DFT results

K2O (Fm-3m); PET-MAD-S 1.6 (machine-learned potential); B$_{0}$: 29 GPa
ordered Sn$_{0.75}$Si$_{0.25}$ (P$\bar{4}$m2); DFT-LDA; B$_{0}$: 54 GPa
Pb$_{4}$Ga (I4/mmm); PET-MAD-S 1.6 (machine-learned potential); B$_{0}$: 46 GPa
ordered Ba$_{0.5}$Sr$_{0.5}$GeO$_{3}$ (P4/mmm); MACE-MPA-0 (machine-learned potential); B$_{0}$: 158 GPa
Ti$_{3}$VO$_{8}$ (Cm); PET-OMat-S (machine-learned potential); B$_{0}$: 165 GPa
ordered Sn$_{0.375}$Si$_{0.625}$ (P3m1); PET-OMAD-S (machine-learned potential); B$_{0}$: 63 GPa
YScN$_{2}$ (P4/mmm); DFT-LDA; B$_{0}$: 198 GPa
ordered ZnSi$_{0.5}$Ge$_{0.5}$N$_{2}$ (Pc); MACE-MPA-0 (machine-learned potential); B$_{0}$: 180 GPa
Ni$_{2}$ZnSi (Fm$\bar{3}$m); DFT (PBEsol); B$_{0}$: 199 GPa
NbWAl$_{10}$ (P312); MACE-MPA-0 (machine-learned potential); B$_{0}$: 143 GPa
B2 NbRu (Pm-3m); PET-MAD-S 1.6 (machine-learned potential) (remark: doubtful: the cell is unstable against strain in DFT); B$_{0}$: 179 GPa
NiHfO$_{3}$ (R3c); SevenNet-l3i5 (machine-learned potential); B$_{0}$: 175 GPa
Ge$_{5}$HfN$_{8}$ (Pm); PET-MAD-S 1.6 (machine-learned potential); B$_{0}$: 165 GPa
LuTbMn$_{4}$ (F$\bar{4}$3m); SevenNet-0 (machine-learned potential); B$_{0}$: 103 GPa
TiSiO$_{4}$ (F$\bar{4}$3m); DFT (PBEsol); B$_{0}$: 117 GPa
LiTaO$_{3}$ (Cmcm); SevenNet-l3i5 (machine-learned potential); B$_{0}$: 64 GPa; vs lab value: LiTaO3 (R3c): bulk modulus 124.6 GPa (single crystal, 298 K, constant E, Reuss value from measured single-crystal elastic constants)